NaSnS2 in Fd-3m
functional: GGA-PBEsol
V/N: 21.5 Å3/atom

Na3SrNiBi5 in P21/m
functional: r2SCAN, from the optical spectrum
plasma frequency of the conduction electrons: 5.87 eV